Calculated properties

| compound | case | method | remark | Zn 1s BE shift (initial state only) vs. mean Zn BE of the defect-free film [eV] | defect-induced initial-state shift in the Zn 1s binding energy of the same atom [eV] |
|---|---|---|---|---|---|
| underdense amorphous InGaZnO4 of density 5.53 g/cm³ | Zn atom (bonded to 4 O; 2.37 Å from the defect) at an O vacancy holding one H (charge -1; as H on metal; the missing O was bonded to 1 Ga and 2 Zn; nearest metals Ga at 1.6 Å, Zn at 2.4 Å, Zn at 2.8 Å, Zn at 3.3 Å and Ga at 3.3 Å) | r²SCAN | not checked against measurements; a learned potential made the glass; metals trap two of the electrons, and in HSE06 such forms are almost never as stable as charge +1; without the cell's charged background, about 0.2 eV higher per unit of positive charge; with the core hole its sign may differ | 0.10 | 0.30 |